Compound  Case  Theory  Remark  Lowest segregation energy, referenced to a substitutional site in bulk CoSi2 (negative values favour segregation) [eV]
W_Si substitutional defect at the Σ5 (310)[001] symmetric tilt GB in CoSi2 (fluorite)  0.89 nm² per solute atom  DFT (PBEsol)  not checked against measurements; the solute relaxes over 1 Å off that site  -0.57
substitutional W on the Si site at the Si-terminated CoSi2(111)/N-terminated WC-type TaN(0001) coincidence interface  areal solute density 1/0.86 nm⁻², commensurate 7:12 surface cells, θ = 10.9°, ε(TaN) = -2.2%, -2.2%  DFT (PBEsol)  not checked against measurements; an idealized interface, with no sites tried inside the TaN; a lower structure may exist; the clean interface may be only metastable  -0.98